Simulation summary

Crystal, Symmetry, Case, Method, Remark, E_f [eV]
Bi₂SSe₂, -, "neutral vacancy on the Se sublattice (V_Se) (3-fold site) in a sheet, 35-atom cell, from the pure elements", DFT (PBEsol), -, 1.44
Fe₅Sn, "P3̄m1, #164", "neutral vacancy on the Fe sublattice (V_Fe) (next to 11 Fe and 3 Sn), 36-atom cell, Sn-rich", DFT (PBEsol), -, 1.30
SrMgLaIn, "F4̄3m, #216", "neutral Mg-on-La antisite (Mg_La), 32-atom cell, from the pure elements", HSE06 hybrid DFT, doubtful: it includes the strain energy of another functional's geometry, 0.70
Y₅Ag₂In, "I4/mcm, #140", "neutral vacancy on the Y sublattice (V_Y) (14-fold site), 32-atom cell, from the pure elements", r2SCAN meta-GGA, -, 1.60
Ca₂TaPt₃Ge₄, "P4̄m2, #115", "neutral vacancy on the Pt sublattice (V_Pt) (5-fold site), 30-atom cell, from the pure elements", r2SCAN meta-GGA, -, 1.83
Hf₂Zr₂TaSe₁₀, "P3̄m1, #164", "neutral Hf self-interstitial (Hfᵢ), 45-atom cell, from the pure elements", SG4, doubtful: it includes the strain energy of another functional's geometry, -1.07
Ca₃BPO₃, "P6₃/mmc, #194", "neutral P self-interstitial (Pᵢ), 48-atom cell, from the pure elements", DFT (PBEsol), -, 1.43
K₃BiAs₆Se₁₂, "P3̄, #147", "neutral vacancy on the K sublattice (V_K) (12-fold site), 44-atom cell, from the pure elements", DFT (PBEsol), -, 3.22
Mg₂Au₃Ag₄, "C2/m, #12", "neutral vacancy on the Ag sublattice (V_Ag) (next to 4 Ag, 4 Au and 4 Mg), 36-atom cell, from the pure elements", HSE06 hybrid DFT, doubtful: it includes the strain energy of another functional's geometry, 0.84
Ga₃BNP₃, "Amm2, #38", "neutral vacancy on the N sublattice (V_N), 48-atom cell, from the pure elements", PET-MAD-S 1.6 (machine-learned potential), -, 2.38
Mg₃MnO₄, "Cmmm, #65", "neutral vacancy on the Mg sublattice (V_Mg) (site 2 of 2), 32-atom cell, from the pure elements", HSE06 hybrid DFT, doubtful: it includes the strain energy of another functional's geometry, 4.84
In2AlP3, Pm, "neutral P interstitial, 24-atom cell, from the pure elements", DFT (PBEsol), doubtful, 2.71